Calculated properties

With r2SCAN+U, we obtain for monoclinic Ca2NiTaO6 (P21/m) a minimum Ta–O interatomic distance of 1.96 angstrom, a minimum Ni–O interatomic distance of 1.98 angstrom and a minimum Ca–O interatomic distance of 2.32 angstrom.

Calculations on hexagonal BaSr4InAl5 (P-6m2) with DFT-r2SCAN yield a minimum Al–Al interatomic distance of 2.72 angstrom, a minimum Ba–In interatomic distance of 3.40 angstrom and a minimum Sr–Al interatomic distance of 3.41 angstrom.

Calculations on SbH3C2O4F6 (Cc) with r2SCAN+rVV10 yield a minimum H–O interatomic distance of 0.99 angstrom, a minimum C–O interatomic distance of 1.20 angstrom, a minimum H–F interatomic distance of 1.61 angstrom and a minimum Sb–F interatomic distance of 1.87 angstrom.

Calculations on BaPuTiO6 (P-31c) with DFT-r2SCAN yield a minimum Ti–O interatomic distance of 1.97 angstrom, a minimum Pu–O interatomic distance of 2.06 angstrom and a minimum Ba–O interatomic distance of 2.71 angstrom.